- clean TiN(100) versus NH2/NH-terminated amorphous Si3N4 (4.3 and 4.3 nm⁻², respectively), initial uptake of bis(ethylcyclopentadienyl)ruthenium after the inhibitor butylamine (100 Pa; a full layer wherever it stays), p_precursor = 10 Pa: transition-state theory on rev-vdW-DF2//r²SCAN+rVV10 (no better than guessing on published processes) (remark: this method missed its lab check on sticking probabilities; first steps on ideal surfaces, not a film's selectivity; one patch of a glass that a learned potential made; the slab has a lower form; this approach missed its lab check on selectivity; uptake on Si3N4 is rough; uptake on TiN(100) is rough) decimal log of the ratio of uptake rates on TiN(100) and on Si3N4 at 150 °C -9.8, decimal log of the ratio of uptake rates on TiN(100) and on Si3N4 at 250 °C -7.8, decimal log of the ratio of uptake rates on TiN(100) and on Si3N4 at 350 °C -6.5